Calculated properties

Calculations on a vanadium substitutional on Mg in rocksalt MgO (charge state +1, 2 unpaired electrons) with DFT (PBEsol) (remark: sensitive to a small gap between the defect's levels) yield an on-site IFC of V (softest axis) of 19.4 eV/Å², an on-site IFC of V (intermediate axis) of 19.4 eV/Å² and a maximum principal value of the onsite force-constant tensor Φii of the vanadium atom of 21.9 eV/Å².